First-principles data

Task: estimate the r2SCAN+rVV10 result for NaOTl (R-3m).
Answer: static dielectric constant κ 16.3

Task: estimate the LAK result for CMg₂SbSc (P4/mmm).
Answer: theoretical E_gap 0.00 eV